Simulation summary

Formula, Space group, System, Theory, Result, experimental value
zincblende aluminum antimonide, -, -, PBE+D3(BJ), polycrystalline Poisson's ratio ν (Hill average) 0.271; Vickers hardness HV from an empirical formula 4.559 GPa; polycrystalline P-wave velocity 4.790 km/s; transverse acoustic velocity vT in polycrystalline form 2.685 km/s; ΘD (elastic) 288.0 K, "Poisson's ratio = 0.26 (polycrystal, 298 K), microindentation hardness = 400 kgf/mm² (sphalerite, 50 g load), longitudinal speed of sound = 4.85 km/s (298 K), transverse speed of sound = 2.84 km/s, Debye temperature = 292 K (referred to 0 K)"
Ge2Y2Te5, P-3m1, "+1.5% biaxial strain in the (0001) plane, other dimensions held", HSE06@PBE, theoretical band-gap energy 1.3 eV, -